{"formula": "LaInBi₂", "sg": "P2₁/m, #11", "case": "spin-orbit: if heavy", "xc": "the bands' velocities (r2SCAN, with PBEsol's spin-orbit correction)", "plasma frequency (r2SCAN, with any SOC correction) [eV]": 3.24}
{"formula": "Li₃Sr₂NbP₄", "sg": "P3̄m1, #164", "case": "temperature: 300", "xc": "r²SCAN", "c-axis lattice thermal conductivity at room temperature from the Boltzmann transport equation with r2SCAN [W/mK]": 4.11}
{"formula": "LaNi₂As₂", "sg": "I4/mmm, #139", "xc": "r²SCAN", "spectral width of the hyperbolic region [eV]": 0.00, "C*ab": 8, "lightness L*": 71, "CIELAB a*": 8, "CIELAB yellow-blue coordinate b*": -2, "smallest principal value of ħω_p [eV]": 4.03}
{"formula": "6H-silicon carbide", "sg": "P6₃mc, #186", "case": "(101̄1)-oriented surface", "xc": "r²SCAN", "remark": "may be polar", "surface energy γ [J/m²]": 3.50, "lab value": "SiC (phase not stated): mean surface energy 2.8 J/m² (ceramic)"}